First-principles data

At the DFT-PBEsol level, stannite Cu2ZnSiTe4 (I-42m) (+3% uniaxial strain along [110]) shows a calculated bandgap energy of 0.0 eV. As measured, unstrained Cu2ZnSiTe4 (stannite, I-42m) has a band gap of 1.47 eV (300 K, direct).